formula & symmetry & theory & remark & Co$_5$Ni$_3$B$_4$–Fe$_5$Ni$_3$B$_4$ mixing energy (Amm2 endmembers as reference) [meV atom⁻¹] \\
\hline
Fe3Co2Ni3B4 & Cm & optPBE-vdW & doubtful: it includes the strain energy of another functional's geometry & -0.460 \\